Computed values

AlInNa2Te4 (I-4, no. 82); r2SCAN+rVV10; average volume per atom: 35 Å³/atom
Nb2Se4Si (P21/c, no. 14); r2SCAN+rVV10; average volume per atom: 22 Å³/atom
Ba6Ag2Au (P21/c); DFT-r2SCAN; average volume per atom: 47 Å³/atom
TiPdCuAu (I-4m2); DFT-r2SCAN; average volume per atom: 15 Å³/atom
As4Sc3Y (Cmmm, no. 65); DFT-r2SCAN; average volume per atom: 22 Å³/atom
Sr2RhAg2 (C2/m); DFT-r2SCAN; average volume per atom: 26 Å³/atom
In5Ru2Sc4 (P2/m, no. 10); DFT-r2SCAN; average volume per atom: 21 Å³/atom
CuAu2Zn (P4/mmm); DFT-r2SCAN; average volume per atom: 15 Å³/atom
C7H17NaO10 (P21, no. 4); r2SCAN+rVV10; average volume per atom: 8 Å³/atom
InNp2Se6Tl3 (C2/m, no. 12); r2SCAN+rVV10; average volume per atom: 29 Å³/atom
CrMo6W (P4/mmm, no. 123); DFT-r2SCAN; average volume per atom: 15 Å³/atom
F6K2Mo (P-3m1, no. 164); r2SCAN+U; average volume per atom: 15 Å³/atom
GaGe2Ni8 (C2/m, no. 12); DFT-r2SCAN; average volume per atom: 11 Å³/atom
FeRhF (P2/m); DFT-r2SCAN; average volume per atom: 12 Å³/atom
AlNiTiZn (F-43m, no. 216); DFT-r2SCAN; average volume per atom: 13 Å³/atom
SrAcAsSe (R3m); r2SCAN+rVV10; average volume per atom: 32 Å³/atom